Simulation summary

CdPb5Se3Te3 (space group P3m1, no. 156), antimony-on-tellurium substitution (site 3 of 3), substituted fraction x = 1/12 by r²SCAN -> lattice constant a 4.420 Å, lattice constant c 21.76 Å, mean distance from the doped site to its 6 nearest neighbours 3.135 Å, change in volume per atom -0.481 %
Rb2P2MnS6 (space group P21/c), (010) surface, 6.1 Å film by GAM -> electron affinity 2.4 eV
PdSe6Cl2 (space group P21/c, no. 14), tellurium-on-chlorine substitution, dopant: Te, 12.5% by r2SCAN+D3(BJ) -> lattice constant a 4.296 Å, lattice constant b 8.533 Å, lattice constant c 13.01 Å, mean distance from the doped site to its nearest neighbour 2.574 Å, change in volume per atom 0.746 %
Ni3Si4 (space group R-3m), (11-20) surface, 9.0 Å film by LDA -> density of states within about 0.2 eV of the Fermi level 0.355 states/eV per atom
Sr3Ca2Sb3 (space group P63/mcm), neutral O interstitial, 32-atom cell by r²SCAN -> largest shift of a host atom 0.322 Å
CdK2GeSe4 (space group I-42m, no. 121) by PBEsol -> hole mass (harmonic mean over directions) 0.873 m_e
ordered GeS0.5Te0.5 (space group Cc, no. 9), neutral tellurium vacancy defect, vs. pure elements, 32 atoms/cell by PET-OMAD-S (machine-learned potential) -> defect formation energy 1.6 eV
PdZrWSe6, Cl substituting for Se (site 4 of 6) in a sheet, 1 in 18 by r²SCAN (remark: doubtful) -> work function 5.5 eV
Ca2MgAg3 intermetallic (space group P-3m1, no. 164), (10-10) facet, film 4.3 angstroms in thickness by r²SCAN -> mean distance to the nearest neighbour 2.870 Å, distance between the film's outermost nuclei 3.423 Å, shortest distance between two atoms 2.797 Å
FrAsH (space group C2/m, no. 12), (010) facet, film 5.7 angstroms in thickness by PBEsol -> theoretical smallest direct gap 0.612 eV
caesium ozonide (space group P21/c, no. 14) by rVV10 -> theoretical band gap 0.0 eV
Pd5Ag4 intermetallic (space group I4/mmm, no. 139), neutral palladium vacancy defect (next to 6 Ag and 6 Pd), supercell of 27 atoms, under silver-rich conditions by PET-OMat-S (machine-learned potential) -> defect formation energy 1.0 eV